Calculations on ordered CdS0.2Se0.8 (R3m) (under biaxial strain of +1% in the (001) plane) with PBEsol yield a CBM effective mass of 0.06 m_e.

With r2SCAN, we obtain for GeC2O6 (C222) a CBM effective mass of 0.69 m_e.

With mBJ, we obtain for Mg2CdZn2O5 (R3m) (+3% axial strain along [0001] at fixed cross-section) a CBM effective mass of 0.53 m_e.

Calculations on YScTa2O8 (P2) with LDA yield a CBM effective mass of 2.54 m_e.